[r²SCAN+rVV10] Au2 K2 Se3 (space group C2/c): mean Bader basin volume (K) = 22.1 Å³, mean Bader basin volume (Au) = 29.6 Å³, mean Bader basin volume (Se) = 32.9 Å³